First-principles data

[HISS] tetragonal barium cobalt antimonide (BaCo₂Sb₂) (I4/mmm, no. 139) (remark: doubtful: it relaxed to a cell whose proportions differ from the given one's by over 8%): electronic density of states near the Fermi level (within about 0.2 eV) = 0.240 states/eV per atom, spin polarisation of the electronic states near the Fermi level = -55.04 %, largest atomic spin magnetic moment = 1.995 μ_B
[DFT (PBEsol)] hexagonal HfTiZn₄Al₂ intermetallic (P6̄m2, no. 187): electronic density of states near the Fermi level (within about 0.2 eV) = 0.682 states/eV per atom, arithmetic mean of the Voigt and Reuss shear moduli = 41.09 GPa, VRH Young's modulus = 109.5 GPa, C11 = 164.2 GPa, C12 = 98.70 GPa, C13 = 73.63 GPa
[DFT-LDA] GaAl3PSb3 (Cm): heat of formation = -0.21 eV atom⁻¹
[PET-OMAD-S (machine-learned potential)] orthorhombic barium gallium silicide (Ba₂GaSi₃) (Pmm2, no. 25): heat of formation = -0.44 eV atom⁻¹